Computed values

Calculations on Ni2Rh6Pd (C2/m) with r2SCAN meta-GGA yield an atomic volume of 13.3 Å^3/atom.
Calculations on Ir2Te2BrCl (Pmm2) with r2SCAN+rVV10 yield an atomic volume of 24.4 Å^3/atom.
With r2SCAN+rVV10, we obtain for Gd3Au3Bi4 (I-43d) an atomic volume of 25.8 Å^3/atom.
Calculations on La2Ru (Pnma) with r2SCAN meta-GGA yield an atomic volume of 32.0 Å^3/atom.
Calculations on YCuOS (P21) with r2SCAN meta-GGA yield an atomic volume of 20.4 Å^3/atom.
Calculations on Mg3Rh4Al (R-3m) with r2SCAN meta-GGA yield an atomic volume of 14.3 Å^3/atom.
Calculations on Fr2PtSb (Amm2) with r2SCAN+rVV10 yield an atomic volume of 41.4 Å^3/atom.
With r2SCAN+rVV10, we obtain for SnBi3 (R-3m) an atomic volume of 33.4 Å^3/atom.
With r2SCAN+rVV10, we obtain for Y8Pt3Te4Se (R-3m) an atomic volume of 26.9 Å^3/atom.
With r2SCAN meta-GGA, we obtain for La2MgAg2 (P4/mbm) an atomic volume of 27.8 Å^3/atom.
Calculations on Rb2CrVS4 (C2/c) with r2SCAN+rVV10 yield an atomic volume of 27.0 Å^3/atom.
Calculations on Y3CuAg2 (P4/mmm) with r2SCAN meta-GGA yield an atomic volume of 22.8 Å^3/atom.